Simulation summary

We ran DFT-r2SCAN on a neutral O vacancy (site 1 of 3) in Ba3Mn2CoO9 (R3m) (30-atom supercell, referenced to the pure elements) (remark: doubtful) and found that its defect formation energy is 4.65 eV. We ran DFT-r2SCAN on neutral Co on the Rh site in CaRhCoP2 (I-4m2) (25-atom supercell, referenced to the pure elements) and found that its defect formation energy is 0.39 eV. When a neutral In vacancy in ordered In0.5Al0.5P0.5Sb0.5 (Pmc21) (32-atom supercell, referenced to the pure elements) is calculated with DFT-PBEsol (remark: doubtful), the defect formation energy is 2.02 eV. We ran DFT-PBEsol on neutral Ta on the Sc site in Ba3Sc2TaO9 (P-3m1) (30-atom supercell, referenced to the pure elements) and found that its defect formation energy is -3.56 eV. When neutral Cu at an interstitial site in ordered Ge0.75Si0.25 (Cmcm) (32-atom cell, Ge-rich growth conditions) is calculated with AM05 (remark: doubtful: it includes the strain energy of another functional's geometry), the defect formation energy is 1.51 eV. When a neutral S vacancy in KAlS2 (C2/c) (32-atom cell, from the pure elements) is calculated with optPBE-vdW (remark: doubtful: it includes the strain energy of another functional's geometry), the defect formation energy is 3.60 eV. We ran PET-OMat-S (machine-learned potential) on a neutral Se vacancy in spinel HgCr2Se4 (28-atom supercell, referenced to the pure elements) and found that its defect formation energy is 1.70 eV. We ran DFT-PBEsol on a neutral Zn vacancy in Ti2Rh9Zn (P4/mmm) (48-atom supercell, referenced to the pure elements) and found that its defect formation energy is 2.62 eV. When neutral H at an interstitial site in LaNiCu11 (P-1) (26-atom supercell, referenced to the pure elements) is calculated with PET-OMat-S (machine-learned potential), the defect formation energy is 0.00 eV. We ran DFT (LDA) on a neutral H interstitial in Sc4BiSe3 (Pmmm) (32-atom cell, from the pure elements) (remark: doubtful: it includes the strain energy of another functional's geometry) and found that its defect formation energy is -0.09 eV. We ran r2SCAN+D3(BJ) on a neutral Rh vacancy in MgRhPdGa (F-43m) (32-atom supercell, referenced to the pure elements) and found that its defect formation energy is 1.31 eV. We ran r2SCAN+SOC on a neutral Cs vacancy in Cs2PdI2Cl4 (I4/mmm) (36-atom supercell, referenced to the pure elements) (remark: doubtful: it includes the strain energy of another functional's geometry) and found that its defect formation energy is 4.84 eV. We ran DFT-PBEsol on a neutral native Li interstitial in K2Li2PbO4 (C2/m) (27-atom supercell, referenced to the pure elements) and found that its defect formation energy is -0.53 eV. We ran DFT-r2SCAN on a neutral native Mo interstitial in MoPt2Si3 (Pmc21) (24-atom supercell, referenced to the pure elements) and found that its defect formation energy is 4.45 eV. We ran SevenNet-l3i5 (machine-learned potential) on neutral Co on the Fe site (next to 8 Co) in Fe3Co2 (I4/mmm) (25-atom cell, Fe-rich growth conditions) and found that its defect formation energy is 1.28 eV. When a neutral Cl vacancy in NaGeCl3 (R3c) (30-atom cell, from the pure elements) is calculated with mBEEF (remark: doubtful: it includes the strain energy of another functional's geometry), the defect formation energy is 3.24 eV. When a neutral Mo vacancy (site 1 of 2) in a sheet of WMo2Se6 (27-atom supercell, referenced to the pure elements) is calculated with AM05 (remark: doubtful: it includes the strain energy of another functional's geometry), the defect formation energy is 5.78 eV. When a neutral S vacancy (site 1 of 2) in ordered HfS0.5Se1.25Te0.25 (P3m1) (48-atom supercell, referenced to the pure elements) is calculated with r2SCAN+D3(BJ), the defect formation energy is 4.94 eV. When a neutral N vacancy in RhCo3N (Pm-3m) (40-atom supercell, referenced to the pure elements) is calculated with DFT-PBEsol, the defect formation energy is 0.38 eV. When neutral Pd on the La site in La2Pd6B (P-3m1) (27-atom supercell, referenced to the pure elements) is calculated with DFT-HSE06 (remark: doubtful: it includes the strain energy of another functional's geometry), the defect formation energy is 2.99 eV. We ran r2SCAN+rVV10 on a neutral P-on-Sb antisite (site 4 of 7) in In4Ga4PSb7 (Pm) (32-atom cell, from the pure elements) (remark: doubtful: it includes the strain energy of another functional's geometry) and found that its defect formation energy is -0.09 eV. We ran DFT-r2SCAN on a neutral Pt vacancy in LaPtAs (P63/mmc) (24-atom supercell, referenced to the pure elements) and found that its defect formation energy is 1.22 eV. We ran DFT-HSE06 on neutral Cd on the Cu site in Cu2CdGeS2Te2 (Fmm2) (32-atom supercell, referenced to the pure elements) (remark: doubtful: it includes the strain energy of another functional's geometry) and found that its defect formation energy is 0.78 eV. We ran r2SCAN+SOC on neutral Ti on the Ta site (site 2 of 2) in Ta3Nb2TiC6 (P-1) (24-atom supercell, referenced to the pure elements) (remark: doubtful: it includes the strain energy of another functional's geometry) and found that its defect formation energy is -0.73 eV.